amorphous In-Ga-Zn oxide (In:Ga:Zn = 4:1:1), O atom (bonded to 3 In and 1 Ga; to 2 In, 1 Ga and 1 Zn without the defect; 3.82 Å from the defect) at an O vacancy (charge 0; the missing O was bonded to 2 In and 1 Ga; nearest metals In at 1.6 Å, In at 1.8 Å, Ga at 2.8 Å, In at 3.2 Å and In at 3.9 Å) by DFT (r2SCAN) (remark: not checked against measurements; a learned potential made the glass; includes a lasting rearrangement of the glass; with the core hole its sign may differ) -> initial-state O 1s binding-energy shift (relative to its element's mean in the defect-free film) 0.23 eV, initial-state O 1s binding-energy shift (relative to the same atom without the defect) 0.24 eV
ThCr2Si2-type SrCo2Si2 (I4/mmm), r2SCAN structure by DFT (r2SCAN) -> ballistic conductance per area (across the (001) plane) 0.383 ×10¹⁵ S/m², ballistic conductance per area (across the (100) plane) 0.347 ×10¹⁵ S/m², ballistic conductance per area (across the (110) plane) 0.353 ×10¹⁵ S/m², ballistic conductance per area (across the (101) plane) 0.374 ×10¹⁵ S/m², ballistic conductance per area (across the (111) plane) 0.361 ×10¹⁵ S/m²
wurtzite Al0.75Sc0.25N with Lu on 4.17% of the cation sites, stress-free, one quasi-random Al34Sc12Lu2N48 cell by r2SCAN+rVV10 -> density 3.749 g/cm³, effective polar phonon frequency (perpendicular to c) 615 cm-1, effective polar phonon frequency (along c) 504 cm-1
the reaction Mo(CH2CHCH2)4* → Mo(CH2CHCH2)3(CH2CHCH)* + H* on Mo(110) by RPBE//rev-vdW-DF2 (remark: this method puts whole depositions too far uphill) -> reaction energy (each species adsorbed separately) -3.17 eV
Mo_2 on ML 1T-HfS₂, most stable structure located, not reacted with the substrate by rev-vdW-DF2 (remark: the same calculation in r2SCAN+rVV10 missed its lab check; rests on an intact structure that is metastable against reacting with the surface) -> binding energy per atom against isolated adatoms (positive if bound) -0.30 eV, energy to detach one atom as an isolated adatom -0.60 eV, energy per atom relative to the bulk metal 2.98 eV, binding energy per atom against free atoms (positive if bound) 3.78 eV
B-ditantalum pentoxide, ruthenium at the tantalum position (RuTa) by hybrid DFT (HSE06) (remark: less sure for a partly filled d or f shell; the host's gap is unsure) -> transition level above valence band (+3/+2) 0.46 eV, transition level below conduction band (+3/+2) 4.30 eV, transition level above valence band (+2/+1) 0.82 eV, transition level below conduction band (+2/+1) 3.94 eV, transition level above valence band (+1/0) 1.11 eV, transition level below conduction band (+1/0) 3.65 eV
diamond cubic Si (Fd-3m), As on Si's site next to Pt on Si's site, charge -1, spin 1, about C3v symmetry, nucleus: As with 3 Si at 2.37 Å and 1 Pt at 2.42 Å, part of the defect, 2.42 Å from the atom with the most spin by hybrid DFT (HSE06) (remark: the ground state is unsure; sensitive to the k-mesh) -> quadrupole coupling eQVzz/h of ⁷⁵As -114 MHz, field-gradient asymmetry η 0.00, net spin on the atom (in its Voronoi cell) 0.030 electrons, net s spin on the atom (in its PAW sphere) -0.004 electrons, net p spin on the atom (in its PAW sphere) -0.013 electrons, net d spin on the atom (in its PAW sphere) 0.010 electrons
Ca-doped polar orthorhombic Hf₀.₅Zr₀.₅O₂ (Pca2₁) with Ca on 3.12% of cation sites and charge-compensating vacancies on 1.56% of O sites, Zr₁₆Hf₁₅CaO₆₃ SQS (one configuration), (111) film, in-plane strain -1% biaxial, single domain, long axis labelled 1, polarization axis labelled 3 with its sense taken from the fluorite parent by r2SCAN+rVV10 (remark: not checked against measurements) -> piezoelectric constant e33 -1.58 C/m², piezoelectric constant e31 -1.10 C/m², piezoelectric constant e32 -1.66 C/m², piezoelectric constant e15 -0.14 C/m², piezoelectric constant e24 0.65 C/m²
breaking of the Si-O bond in a cluster model of SiO₂, Si(OSiH₃)(OH)₂-OH, on reaction with HF in the aqueous phase, 1 M etchant, 3 more waters treated explicitly, associative channel by r2SCAN-D4/SMD//B3LYP-D4 (remark: this method missed its lab check) -> Gibbs energy of the reactant complex relative to the separated reactants (25 °C) 10.7 kJ/mol, Gibbs energy of the first transition state relative to the separated reactants (Si-F forms and 2 H transfers, 25 °C) 47.3 kJ/mol, Gibbs energy of the first intermediate relative to the separated reactants (adduct, 25 °C) 33.7 kJ/mol, Gibbs energy of the second transition state relative to the separated reactants (H transfer, 25 °C) 38.9 kJ/mol, Gibbs energy of the second intermediate relative to the separated reactants (adduct, 25 °C) 15.3 kJ/mol, Gibbs energy of the third intermediate relative to the separated reactants (adduct, 25 °C) 17.1 kJ/mol
rhodium monosilicide (#62), interstitial oxygen (Oᵢ), most stable position, O coordination: 3 Si + 1 Rh, O source: O₂(g) by DFT (r2SCAN) (remark: not checked against measurements) -> solution energy (without zero-point energy) 0.25 eV, solution energy (with zero-point energy) 0.28 eV
dissociative ionization of gaseous Rh(NH₂)(OAc)₂ by electron impact to give Rh(OAc)₂ + NH₂⁺ + 2 e⁻ by r2SCAN-D4//ωB97X-D3(BJ) (remark: not checked against measurements) -> thermochemical threshold energy at 0 K 13.16 eV
InGaZnO₄ (amorphous, bare surface), surface Ga atom (bonded to 4 O, and to F of the adsorbate; 2.2 Å below the adsorbate-free surface's top heavy atom) beside intact adsorbed SiF4, θ = 0.86 nm⁻² by r2SCAN ΔSCF on r2SCAN+rVV10 geometries (remark: its lab check passed, but had no case like this; one small patch, and a learned potential made the glass; its calibration, in a metal, may not carry over) -> core-level Ga 2p3/2 binding energy (from the vacuum level of the adsorbate-free surface, calibrated to one measured line) 1123.83 eV
monoclinic zirconium(IV) oxide (#14), interstitial tin (Snᵢ), lowest-energy structure on the migration pathway by hybrid DFT (HSE06) (remark: not checked against measurements) -> lowest principal value of the elastic dipole (positive if it expands the crystal) (charge +4, Fermi level at the valence band top) 7.1 eV, middle principal value of the elastic dipole (positive if it expands the crystal) (charge +4, Fermi level at the valence band top) 27.7 eV, highest principal value of the elastic dipole (positive if it expands the crystal) (charge +4, Fermi level at the valence band top) 34.7 eV
Be-doped InAs (F-43m, 5.6×10²⁰ cm⁻³, 3.12% of In sites substituted), without spin-orbit coupling, r2SCAN+rVV10 cell size and shape kept as before doping, periodically spaced neutral dopants by TASK on r2SCAN geometries (remark: not checked against measurements) -> Fermi level below the valence band edge (undoped host with as many holes in rigid bands) 0.188 eV, density of states at the Fermi level (undoped host with as many holes in rigid bands) 4.5e+21 per eV per cm³
Nb₃Bi (#223), at the r2SCAN equilibrium geometry by DFT (r2SCAN) -> product ρλ of resistivity and mean free path (constant mean free path) 35.8 ×10⁻¹⁶ Ω m²
amorphous Al₂O₃ with 7.2 OH/nm², H2 adsorbed on a full inhibitor layer of acetic acid (bound by AcOH + OH* → C2H3O2* + H2O; 5.4 per nm²), 1.11 nm² of surface per supercell by transition-state theory on ωB97M-V//r2SCAN+rVV10 (remark: r2SCAN+rVV10 missed its lab check on layers' densities and losses; one patch of a glass that a learned potential made; the reference surface relaxed to a lower form; the slab has a lower form) -> log10 of the rate constant of molecular desorption in s⁻¹ (150 °C) 12.7, log10 of the rate constant of molecular desorption in s⁻¹ (250 °C) 12.8, log10 of the rate constant of molecular desorption in s⁻¹ (350 °C) 12.8, log10 of the rate constant of molecular desorption in s⁻¹ (450 °C) 12.8